First-principles data

[hybrid DFT (HSE06)] tungsten vanadium sulfide WVS₄ (P6̄m2), neutral antisite vanadium on the W sublattice, 24-atom cell: total spin moment m_s of the cell = 4.135 μ_B, maximum local spin moment = 0.994 μ_B
[DFT (PBEsol)] NaPSe₂ (C2/m), neutral antisite P on the Se sublattice (P_Se) (4-fold site), 32-atom cell: total spin moment m_s of the cell = 1 μ_B, maximum local spin moment = 0.292 μ_B
[revPBE] β-molybdenum disilicide, Mo-site vanadium, 16.7% V (remark: doubtful): total spin moment m_s of the cell = 0.361 μ_B, maximum local spin moment = 0.200 μ_B
[DFT (PBEsol)] gallium aluminum nitride GaAl₂N₃ (P3̄m1), neutral N interstitial (Nᵢ), 24-atom cell: total spin moment m_s of the cell = 1 μ_B, maximum local spin moment = 0.139 μ_B
[DFT (LDA)] ordered Mg₀.₅Zn₀.₅O (R3̄m), neutral vacancy on the Mg sublattice (V_Mg), 32-atom cell (remark: doubtful: the moment doesn't fit the electron count, so bands are partly filled on this k-mesh): total spin moment m_s of the cell = 1.354 μ_B, maximum local spin moment = 0.136 μ_B
[mBJ] CdZnS2 (P3m1), Bi substituting for S (next to 3 Cd and 1 Zn), 1 in 18 (remark: doubtful): total spin moment m_s of the cell = 1 μ_B
[PW91] Hf₂N₂S (P3̄m1), N-site C (C_N), 25% C (remark: doubtful: the moment doesn't fit the electron count, so bands are partly filled on this k-mesh): total spin moment m_s of the cell = 0.593 μ_B, maximum local spin moment = 0.122 μ_B
[rev-vdW-DF2] chromium trichloride (P3₂12), neutral vacancy on the Cl sublattice (V_Cl) (site 2 of 3), 24-atom cell: total spin moment m_s of the cell = 19 μ_B, maximum local spin moment = 3.188 μ_B
[LDA+U] magnesium cadmium zinc selenide Mg₃Cd₂ZnSe₆ (Cm), Se-site P (P_Se) (site 5 of 6), 8.33% P (remark: doubtful): total spin moment m_s of the cell = 0.008 μ_B, maximum local spin moment = 0.002 μ_B
[r2SCAN+D4] MgZnSiO₄ (Imma), neutral vacancy on the Zn sublattice (V_Zn), 28-atom cell: total spin moment m_s of the cell = 2 μ_B, maximum local spin moment = 0.201 μ_B
[WC] BaSrTi2O6 (P4mm), N substituting for O (site 4 of 4), 16.7% N: total spin moment m_s of the cell = 1 μ_B, maximum local spin moment = 0.536 μ_B
[DFT (PBEsol)] Hf3Sn3N8 (R-3m), neutral Sn vacancy (6-fold site), 28-atom cell (remark: doubtful: the moment doesn't fit the electron count, so bands are partly filled on this k-mesh): total spin moment m_s of the cell = 3.558 μ_B, maximum local spin moment = 0.267 μ_B
[DFT (PBEsol)] Ge₅Si (P6₃mc), Si-site Mn (Mn_Si), 1 in 6 (remark: doubtful: the moment doesn't fit the electron count, so bands are partly filled on this k-mesh): total spin moment m_s of the cell = 3.251 μ_B, maximum local spin moment = 3.338 μ_B
[DFT (LDA)] willemite-II silicon nitride, N-site C (C_N), 1 in 16: total spin moment m_s of the cell = 1 μ_B, maximum local spin moment = 0.479 μ_B
[DFT (r2SCAN)] Cs₃La₃Si₂I₄ (Cc), neutral vacancy on the I sublattice (V_I) (site 2 of 4), 24-atom cell: total spin moment m_s of the cell = 1 μ_B, maximum local spin moment = 0.090 μ_B
[PBE+D3(BJ)] ordered Mo₀.₅W₀.₅Se₂ (P3̄m1), neutral antisite Se on the Mo sublattice (Se_Mo), 36-atom cell (remark: doubtful): total spin moment m_s of the cell = 0.397 μ_B, maximum local spin moment = 0.142 μ_B
[PBE+D3] ordered Mg₀.₅Zn₀.₅F₂ (Cmmm), neutral vacancy on the F sublattice (V_F) (next to 2 Mg and 1 Zn), under -2% of biaxial strain in the (001) plane ({001} on the underlying tetragonal axes), 24-atom cell (remark: doubtful: a missing or small moment may come from starting with too little spin, or none): total spin moment m_s of the cell = 0.000 μ_B, maximum local spin moment = 0.000 μ_B
[revPBE] ordered In₀.₅Al₀.₅N (P3m1), Al-site Hg (Hg_Al) (site 1 of 3), 1 in 9 (remark: doubtful: a missing or small moment may come from starting with too little spin, or none): total spin moment m_s of the cell = 0.000 μ_B, maximum local spin moment = 0.000 μ_B
[DFT (r2SCAN)] ordered In₀.₄Ga₀.₆N (Cm), neutral vacancy on the N sublattice (V_N) (site 2 of 5), 30-atom cell (remark: doubtful): total spin moment m_s of the cell = 0.938 μ_B
[DFT (PBEsol)] ordered In₀.₇₅Al₀.₂₅P (Pmm2), neutral vacancy on the P sublattice (V_P) (next to 4 In), 32-atom cell (remark: doubtful: the moment doesn't fit the electron count, so bands are partly filled on this k-mesh): total spin moment m_s of the cell = 0.607 μ_B, maximum local spin moment = 0.082 μ_B
[DFT (PBEsol)] BiSbSe₃, Bi-site Zr (Zr_Bi) in a sheet, 1 in 7 (remark: doubtful): total spin moment m_s of the cell = 0.465 μ_B, maximum local spin moment = 0.072 μ_B
[DFT (LDA)] calcite-type scandium borate, B-site Ge (Ge_B), 1 in 6: total spin moment m_s of the cell = 1 μ_B, maximum local spin moment = 0.574 μ_B
[DFT (PBEsol)] SnO2, P substituting for O in a sheet, 4.17% P: total spin moment m_s of the cell = 1 μ_B, maximum local spin moment = 0.296 μ_B
[DFT (PBEsol)] silver zinc oxide Ag₂ZnO₄ (I4₁/amd), neutral vacancy on the Zn sublattice (V_Zn), 28-atom cell: total spin moment m_s of the cell = 2 μ_B, maximum local spin moment = 0.265 μ_B
[DFT (LDA)] InAl2P2As (P3m1), Pb substituting for In, 1 in 4 (remark: doubtful: the moment doesn't fit the electron count, so bands are partly filled on this k-mesh): total spin moment m_s of the cell = 0.555 μ_B, maximum local spin moment = 0.062 μ_B
[DFT (PBEsol)] thallous oxide, O-site N (N_O) in a sheet, 6.25% N: total spin moment m_s of the cell = 1 μ_B, maximum local spin moment = 0.527 μ_B
[DFT (r2SCAN)] α-cadmium(II) sulfate, Cd-site In (In_Cd), 1 in 4 (remark: doubtful): total spin moment m_s of the cell = 0.397 μ_B, maximum local spin moment = 0.196 μ_B
[DFT (PBE)] Si₂CO₆ (C2), Si-site Sb (Sb_Si), 25% Sb: total spin moment m_s of the cell = 1 μ_B, maximum local spin moment = 0.205 μ_B
[PBE0] Bi2VAsO8 (C2), Si substituting for Bi (site 2 of 2), 1 in 4 (remark: doubtful): total spin moment m_s of the cell = 0.000 μ_B, maximum local spin moment = 0.000 μ_B
[DFT (PBEsol)] Ta2O5 (Cmmm), N substituting for O (site 3 of 3), under +0.8% of biaxial strain in the (001) plane, 10% N: total spin moment m_s of the cell = 1 μ_B, maximum local spin moment = 0.495 μ_B
[rSCAN] titanium tin sulfide TiSn₃S₈ (R3̄m), S-site P (P_S) (next to 2 Sn and 1 Ti), 1 in 16: total spin moment m_s of the cell = 1 μ_B, maximum local spin moment = 0.334 μ_B
[DFT (PBE)] orthorhombic zinc silicon nitride, Si-site Ga (Ga_Si), 12.5% Ga (remark: doubtful: the moment doesn't fit the electron count, so bands are partly filled on this k-mesh): total spin moment m_s of the cell = 0.838 μ_B, maximum local spin moment = 0.078 μ_B